Simulation summary

amorphous InGaZnO4 generated with a cooling rate of 3 K/ps, mean spectrum of 8 random O atoms, quenched sample no. 6, free of defects, convolved with a 1 eV broadening function, energies calibrated on the observed peak of ZnO by LAK with a full core hole on r2SCAN geometries (remark: not checked against measurements; a learned potential made the glass) -> cross-section at the top of the only O K-edge NEXAFS peak 0.91 Mb
amorphous In-Ga-Zn oxide (In:Ga:Zn = 5:1:6), mean spectrum of 8 random O atoms, defect-free, quenched sample 7, 1 eV broadening, energy scale calibrated to ZnO's measured peak by r2SCAN with a full core hole (remark: not checked against measurements; a learned potential made the glass) -> σ_peak (O K-edge absorption, 1st of 2 peaks) 0.97 Mb, X-ray absorption cross-section σ at the 2nd of 2 O K-edge peaks 0.78 Mb